Formula & Space group & System & Functional & Remark & net magnetic moment μ [μ_B/atom] & observed \\
\hline
MnN$_{2}$Se$_{2}$ & P$\bar{3}$m1 & biaxially strained by +3% in the (0001) plane, cell otherwise fixed & HSE06 & - & 0.60 & - \\
InCo$_{2}$Sr$_{2}$ & Immm & AFM, alternating (001) planes & r2SCAN+rVV10 & - & 0.00 & - \\
Fe2Co2Cu5Au3 & Cm & -1% biaxial strain in the (001) plane & r²SCAN & - & 0.83 & - \\
Ni$_{8}$IrCoNb$_{2}$ & P$\bar{4}$m2 & - & OFR2 & - & 0.29 & - \\
CuK$_{2}$C$_{2}$O$_{6}$ & Fdd2 & - & AM05 & - & 0.09 & - \\
CrTlF$_{6}$ & R$\bar{3}$ & - & PBEsol+SOC & - & 0.37 & - \\
ReMoSe$_{4}$ & P$\bar{6}$m2 & - & vdW-DF-cx & - & 0.07 & - \\
CrPt4AuP & P4/mmm & - & r²SCAN & - & 0.57 & - \\
FeCr$_{3}$S$_{4}$ & I$\bar{4}$2m & - & HSE06 & - & 1.75 & - \\
CoMn$_{2}$Cr & Fm$\bar{3}$m & biaxially strained by +2.4% in the (110) plane, cell otherwise fixed & LDA & doubtful & 1.19 & - \\
Ga$_{2}$Ni$_{3}$IrMn$_{2}$ & P$\bar{4}$m2 & - & PBEsol & - & 0.97 & - \\
tetragonal perovskite RuSrO$_{3}$ & I4/mcm & biaxially strained by +1.2% in the (100) plane & PBEsol & - & 0.34 & unstrained RuSrO3 (orthorhombic perovskite, Pnma): saturation moment per atom 0.28 μB \\